1. CdGe3I8 [#166]: TPSS (remark: doubtful: it includes the strain energy of another functional's geometry) enthalpy of mixing ΔH_mix from the R-3m end members GeI2 and CdI2 3.613 meV per atom